bare cubic TaN(100), distorted, surface Ta atom (bonded to H and 5 N; 0.5 Å below the adsorbate-free surface's top heavy atom) beside reacted HCl (split into Cl (on Ta) and H (on Ta)), coverage 0.65 per nm²; PBEsol ΔSCF on r²SCAN+rVV10 geometries (remark: its lab check passed, but had no case like this; the thin slab distorts; the surface is metastable, as it has a lower form; the slab is probably too thin, so it may be 0.4 eV off; other products may be lower); binding energy offset of the tantalum 4f7/2 photoemission peak from the substrate's own peak: -0.38 eV